{"formula": "MgNa2SSe3Sn", "sg": "#8", "xc": "LDA", "remark": "doubtful: it includes the strain energy of another functional's geometry", "ΔEf [eV per atom]": -0.87}